First-principles data

transition-state theory on rev-vdW-DF2//r2SCAN+rVV10 (no better than guessing on published processes) predicts that the initial uptake of tricarbonyl(trimethylenemethane)ruthenium after the inhibitor acetylacetone (enol) (100 Pa; a layer with a one-molecule gap in each cell wherever it stays) on bare Pt(111) as against amorphous SiO₂ with 4.1 × 10¹⁴ OH/cm² (at 10 Pa precursor) (remark: this method missed its lab check on sticking probabilities; first steps on ideal surfaces, not a film's selectivity; one patch of a glass that a learned potential made; the limits are for a further step that takes 1 s or no time; the reference surface relaxed to a lower form; the slab has a lower form; this approach missed its lab check on selectivity; uptake on Pt(111) may be too high) has a lower limit of log10 r_uptake(Pt(111)) − log10 r_uptake(SiO₂) at 250 °C of 7.9, a lower limit of log10 r_uptake(Pt(111)) − log10 r_uptake(SiO₂) at 350 °C of 4.3, an upper estimate of log10 of the uptake rate on Pt(111) relative to SiO₂ at 250 °C of 10.3 and an upper estimate of log10 of the uptake rate on Pt(111) relative to SiO₂ at 350 °C of 11.6.